Computed values

an As dangling bond (backed by one Al, one Ga and one In) with O in place of the As near the interface of Al2O3 on As-terminated In0.5Ga0.5As(001), 1.1 Å into the In0.5Ga0.5As from interface 1, the upper As-terminated (001) face of In0.5Ga0.5As against Al2O3 by r2SCAN (remark: one site in one model; shallow levels aren't counted) -> stable charge state q for EF anywhere in the In₀.₅Ga₀.₅As band gap 0.00 e